compound, space group, theory, remark, "σ_a/τ (undoped, 300 K) [×10¹⁸ per Ω m s]", "σ_a/τ (undoped, 600 K) [×10¹⁸ per Ω m s]", "σ_a/τ (undoped, 900 K) [×10¹⁸ per Ω m s]", ratio of b-axis electrical conductivity to relaxation time at 300 K without doping [×10¹⁸ per Ω m s], ratio of b-axis electrical conductivity to relaxation time at 600 K without doping [×10¹⁸ per Ω m s], ratio of b-axis electrical conductivity to relaxation time at 900 K without doping [×10¹⁸ per Ω m s]
CuHg2InS4, Pmn21, r2SCAN + SOC, "The undoped crystal's own electrons and holes change the coefficient by 10 μV/K or more up to 10¹⁹ per cm³ at 300 K, up to 10²⁰ at 600 K and up to 10²⁰ at 900 K, and the second set's often at heavier doping and lower temperature too. Those values, of which some even have their sign reversed, hang on the gap, and on giving electrons and holes the same relaxation time. r2SCAN usually makes a gap too narrow. HSE06 gives these bands a gap of 0.73 eV", 0.57, 1.6, 3.1, 0.60, 1.7, 3.2